DFT results

Al2O3 on cation-terminated In0.5Ga0.5As(001), Ga dangling bond (backed by two As and one O) with Si in place of the Ga (charge 0; 0.2 Å into the In0.5Ga0.5As from the interface; nearest its centre are Si at 0.0 Å, O at 1.7 Å and As at 2.5 Å) in a stack / PBEsol on HSE06 geometries (remark: atoms' shifts narrowly missed their lab check; one small model of the interface; the alloy is an ordered stand-in) / initial-state O 1s binding-energy shift caused by the defect (one atom 1.7 Å from the defect's centre): 0.58 eV / initial-state As 3d binding-energy shift caused by the defect (one atom 2.5 Å from the defect's centre): 0.01 eV / initial-state As 3d binding-energy shift caused by the defect (one atom 2.7 Å from the defect's centre): 0.00 eV / initial-state Al 2p binding-energy shift caused by the defect (one atom 2.9 Å from the defect's centre): 0.26 eV / initial-state O 1s binding-energy shift caused by the defect (one atom 3.2 Å from the defect's centre): 0.11 eV / initial-state O 1s binding-energy shift caused by the defect (one atom 3.6 Å from the defect's centre): 0.08 eV
F on O's site in amorphous In-Ga-Zn oxide (In:Ga:Zn = 4:2:3), at an O site originally bonded to Ga at 1.89 Å, Ga at 1.92 Å, In at 2.29 Å, In at 2.30 Å / r2SCAN (remark: a learned potential made the glass; not checked against measurements; one site in one model) / Fermi level, counted upwards from the conduction band minimum, at which the ion takes two electrons and parts into a neutral O vacancy and a distant ion (charge +1): 1.05 eV
Al (Fm-3m, #225), tungsten diffusion via vacancies, Al-site substitutional–vacancy pair, vacancy also on the Al site / PBEsol on r²SCAN geometries (remark: the same calculation in r2SCAN missed its lab check on differences between solutes) / activation energy of diffusion with equilibrium vacancies: 3.15 eV / activation energy of diffusion at a fixed vacancy concentration: 2.46 eV
monoclinic ZrO2, fluorine-on-oxygen substitution adjacent to a titanium-on-zirconium substitution (F_{O}–Ti_{Zr}), charge -1, spin 1, on the O site with 3 Zr at a mean 2.09 Å, about C1 symmetry, nucleus: Zr with 7 O at 2.09 to 2.27 Å, 3.28 Å from the atom with the most spin / r²SCAN on HSE06 geometries (remark: hardly checked against measurements for such a metal; the isotropic part is numerically unsure by about 3 MHz; the isotropic part lacks core polarization; in a test radical the isotropic part was over 25% off the all-electron value) / isotropic ⁹¹Zr hyperfine coupling a: 2.44 MHz
MoP (P-6m2, #187), unsupported nanowire of diameter 1.66 nm with its axis along [10-10], made, 84 atoms/cell, cell formula Mo42P42, 300 K, I ∥ wire axis / RPBE on rescaled r²SCAN geometries (remark: not checked against measurements; functionals differ widely on its moments) / ballistic conductance (Fermi level shifted by -0.2 eV): 6.51 G₀ / ballistic conductance (Fermi level shifted by -0.1 eV): 5.80 G₀ / ballistic conductance (Fermi level shifted by +0.1 eV): 4.03 G₀ / ballistic conductance (Fermi level shifted by +0.2 eV): 3.26 G₀
F_O in amorphous In-Ga-Zn-O (In:Ga:Zn = 1:2:1), averaged over sites / r2SCAN (remark: a learned potential made the glass; not checked against measurements; a lower hop is often missed; one hop doesn't show how mobile it is) / lowest single-hop barrier (charge +1, F moves to another place): 1.74 eV
a-Ga-Zn-O (cation ratio Ga:Zn = 1:1), Zn atom (with a share of the trapped electrons; neighbours O at 1.91 and 1.97 Å; nearest metal Ga at 2.41 Å; 2.61 Å from the defect) at interstitial H (charge -1; as a hydroxyl; nearest metals Zn at 2.4 Å, Ga at 2.5 Å, Ga at 2.6 Å, Zn at 2.6 Å and Ga at 2.9 Å) / LAK on r²SCAN geometries (remark: such values missed their lab check; a learned potential made the glass; metals trap two of the electrons) / quadrupole coupling C_Q of ⁶⁷Zn: 45.1 MHz / field-gradient asymmetry η: 0.40
missing O atom near the SiO2-on-4H-SiC interface on the polar faces (model 3), 0.6 Å into the amorphous SiO2 from interface 2, the C face, (000-1), of 4H-SiC against SiO2, at a site bonded to 1 C + 1 Si, Fermi level at the VBM of 4H-SiC, against O2 molecules / HSE06 (remark: one site in one model; not converged with the cell's size; not checked against measurements) / formation energy (charge +2): 3.99 eV / formation energy (charge 0): 2.02 eV
polar o-Hf0.5Zr0.5O2 with 6.25% of the cations replaced by Gd and 1.56% of the O sites left vacant as compensation, (001) film, +2% biaxial strain, Hf15Zr15Gd2O63 SQS cell, homogeneous polarization switching via the tetragonal phase / LDA (remark: not checked against measurements; the tetragonal structure is no minimum here, so the path may pass by others) / switching barrier: 46.5 meV per formula unit / energy of the reversed state relative to the start, with the dopants left in place: 17.4 meV per formula unit / spontaneous polarization (half the charge switched along c): 45.7 μC/cm²
added Mo atom in a-Sc2O3, q = +6 e, Fermi level in mid-gap, arithmetic mean over the global-minimum sites of the cells / PBEsol on r²SCAN geometries (remark: not checked against measurements; a learned potential made the glass) / solution energy (against bulk Mo): 0.34 eV / solution energy (against a free Mo atom): -6.78 eV
rutile TiO2 (P42/mnm, #136), technetium-on-titanium substitution (Tc_{Ti}), total magnetic moment 3 μB for q = 0 and 2 μB for q = -1 / HISS (remark: a lower electronic state was found; depends on the cell's size; the host also self-traps holes; such values missed their lab check) / emission width at 0 K (hole capture at charge -1): 0.57 eV
Al(N(CH3)2)2(iPr-amd) adsorbed on Al-terminated Ni2Al3(10-11), iPr-amd: N,N'-diisopropylacetamidinate / optB88-vdW//rev-vdW-DF2 (remark: the same calculation in rev-vdW-DF2 missed its lab check on binding energies) / harmonic free energy of adsorption at 10 Pa (200 °C): -0.74 eV / harmonic free energy of adsorption at 10 Pa (300 °C): -0.36 eV / harmonic free energy of adsorption at 10 Pa (400 °C): 0.01 eV
fluorinated monoclinic HfO2(-111) surface with 18.3 F atoms per nm², one impact of a neutral 5 eV F atom, normal incidence at 0 K, aimed 0.1 Å off the highest Hf, the path missing an F 1.8 Å above the top by 0.54 Å and a top-level Hf by 0.10 Å, z measured downward from the host's highest atom, negative above it / r²SCAN molecular dynamics (remark: the total energy wasn't well conserved; one trajectory, not a mean) / kinetic energy of the projectile (at 73.8 fs): 1.05 eV / kinetic energy of the projectile (at 92.6 fs): 0.98 eV / kinetic energy of the projectile (at 121 fs): 0.42 eV / kinetic energy of the projectile (at 148 fs): 0.39 eV / kinetic energy of the projectile (at 190 fs): 0.02 eV / kinetic energy of the projectile (at 229 fs): 0.45 eV
bare Ge(100), with buckled dimers (p(2×2)), surface Ge atom (bonded to 3 Ge, and to C of the adsorbate; 0.4 Å below the adsorbate-free surface's top heavy atom) beside reacted AlEt3 (split into C4H10Al (on Ge) and C2H5 (on Ge)), coverage 0.78 per nm² / r²SCAN+rVV10 (remark: other products may be lower) / shortest bond length Ge-Ge: 2.46 Å / longest bond length Ge-Ge: 2.50 Å / bond length Ge-C (to the adsorbate): 1.98 Å
a-InGaZnO (In:Ga:Zn = 1:3:6), O atom (bonded to 1 Ga and 3 Zn; 2.92 Å from the defect) at an O vacancy holding two H (charge +2; as one H on metal and a hydroxyl; the missing O was bonded to 2 Ga and 1 Zn; nearest metals Ga at 1.8 Å, Ga at 1.9 Å, Zn at 2.6 Å, Zn at 3.2 Å and Ga at 3.4 Å) / HSE06 on r²SCAN geometries (remark: such values missed their lab check; a learned potential made the glass) / quadrupole coupling C_Q of ¹⁷O: -3.81 MHz
single-layer WS2 nanosheet, one impact of a neutral 5 eV H atom, perpendicular impact aimed 0.49 Å off the topmost S and 1.42 Å off W 1.6 Å under the top, slab held at 0 K, depths counted downward from the highest host atom, negative above it / r²SCAN molecular dynamics (remark: one trajectory, not a mean) / gain in potential energy (at 11.3 fs): 0.09 eV / gain in potential energy (at 13.4 fs): -0.10 eV / gain in potential energy (at 17.6 fs): 0.09 eV / gain in potential energy (at 21.8 fs): 0.13 eV / gain in potential energy (at 28 fs): 0.21 eV / gain in potential energy (at 32.2 fs): 0.19 eV
VSi2 (P6222, #180), free-standing (10-11) slab, 0.41 nm thick,, 9 atomic layers, symmetric Si termination, as-cut d_12 = 0.60 Å to the subsurface Si layer, T = 300 K, I ∥ [1-210], atomic-sphere projection / r2SCAN (remark: magnetic here, unlike the bulk, perhaps spuriously) / share of the ballistic conductance (layer 1 from the top, Si): 2.5 % / share of the ballistic conductance (layer 2 from the top, Si): 2.2 % / share of the ballistic conductance (layer 3 from the top, Si): 1.5 % / share of the ballistic conductance (layer 4 from the top, V/Si): 26.5 % / share of the ballistic conductance (layer 5 from the top, V): 24.4 % / share of the ballistic conductance (layer 6 from the top, V/Si): 35.3 %
clean GaN(10-10), N atom (bonded to 2 C and Si, and to Ga of the surface) of intact adsorbed SiMe3(NMe2), surface coverage 1.01 nm⁻² / HSE06 ΔSCF on r²SCAN+rVV10 geometries (remark: its lab check passed, but had no case like this; at best metastable, as a reacted form is lower) / core-level N 1s binding energy (from the vacuum level of the adsorbate-free surface, calibrated to one measured line): 404.79 eV / core-level N 1s binding-energy shift (relative to the substrate's own line): 3.00 eV
hydroxylated α-Al2O3(1-102), with 4.1 terminal OH and 4.1 bridging OH per nm², after replacing 8.2 OH per nm² by F, 1.22 nm² surface cell / r²SCAN+rVV10 (remark: a rebuilt layer, which a real surface needn't reach; the starting surface has a lower form) / mean Bader charge before the modification (surface Al bonded to 1 F of the added atoms): 2.59 e / mean Bader charge after the modification (surface Al bonded to 1 F of the added atoms): 2.60 e / mean length of the intact back bonds to O before the modification (surface Al bonded to 1 F of the added atoms): 1.917 Å / mean length of the intact back bonds to O after the modification (surface Al bonded to 1 F of the added atoms): 1.907 Å
Ti2N (P42/mnm), dissolved Nb, rich limits set by the pure elements or spontaneous vacancies, ignoring other compounds / PBEsol on r²SCAN geometries (remark: the same calculation in r2SCAN missed its lab check) / equilibrium activation energy of diffusion by Ti vacancies, from its most stable site (Ti-rich): 6.76 eV / equilibrium activation energy of diffusion by Ti vacancies, from its most stable site (N-rich): 4.55 eV
t-phase ZrO2 (P42/nmc) with 3.12% Zn (cation-site basis) and 1.56% compensating O vacancies (O-site basis), in-plane cell vectors of the polar phase's (001) plane scaled by 0% biaxial strain, own orientation of lowest energy, one special quasi-random Zr31ZnO63 cell / r²SCAN+rVV10 (remark: this method missed its lab check) / energy relative to the polar Pca21 film: 18.2 meV per formula unit
amorphous In-Zn oxide (In:Zn = 2:1), Zn atom (bonded to 4 O; 2.75 Å from the defect) at interstitial H (charge +1; as a hydroxyl; nearest metals In at 2.6 Å, In at 2.6 Å, In at 2.7 Å, Zn at 2.8 Å and Zn at 2.9 Å) / r2SCAN (remark: not checked against measurements; a learned potential made the glass; without the cell's charged background, about 0.2 eV higher per unit of positive charge; with the core hole its sign may differ) / initial-state Zn 1s binding-energy shift (relative to its element's mean in the defect-free film): 0.04 eV / initial-state Zn 1s binding-energy shift (relative to the same atom without the defect): 0.06 eV
added Co atom in a-WO3, q = +3 e, Fermi level in mid-gap, arithmetic mean over the global-minimum sites of the cells / DD-PBE0 on r²SCAN geometries (remark: not checked against measurements; a learned potential made the glass; the glass settled further in some cells) / solution energy (against a free Co atom): -7.24 eV
one S atom on free-standing graphene with a trivacancy / HSE06-D3(BJ) on r²SCAN+rVV10 geometries (remark: r2SCAN+rVV10 missed the one such barrier measured; bonds of the sheet break open; the top is a crossing of two spin states, not a saddle; partly strain, at r2SCAN+rVV10's lattice constant) / energy relative to the free atom (at the transition state for passing through): -5.79 eV / energy relative to an adatom on the pristine sheet (at the transition state for passing through): -5.26 eV